PdNb2S4TeSe in Cm | HSE06+D3(BJ) | ΔE_f: -0.9 eV/atom
Cr2MoRu in R-3m | SCAN+rVV10 (remark: doubtful: it includes the strain energy of another functional's geometry) | ΔE_f: 0.3 eV/atom
ZrAuCl6 in P-1 | PET-OMat-S (machine-learned potential) (remark: doubtful: it includes the strain energy of another functional's geometry) | ΔE_f: -1.3 eV/atom
MgZnGe2O6 in C2/c | MACE-MPA-0 (machine-learned potential) | ΔE_f: -2.0 eV/atom
NdGeBi in Cmcm | SevenNet-l3i5 (machine-learned potential) | ΔE_f: -0.7 eV/atom
LaCo2Ge2 in I4/mmm | PBEsol | ΔE_f: -0.6 eV/atom
MgAl2SnAs4 in I-42m | HSE06 | ΔE_f: -0.5 eV/atom
ordered HfGa0.5Al0.5 in Fm-3m | MACE-MPA-0 (machine-learned potential) | ΔE_f: -0.2 eV/atom
Hf2Ti2CN3 in Pmmm | r2SCAN | ΔE_f: -1.7 eV/atom
MoSi5C6 in P3m1 | PET-MAD-S 1.6 (machine-learned potential) | ΔE_f: -0.2 eV/atom
ZnCd2O3 in Cc | r2SCAN | ΔE_f: -1.3 eV/atom
Ti2PdN in R3m | PET-OMAD-S (machine-learned potential) | ΔE_f: -1.3 eV/atom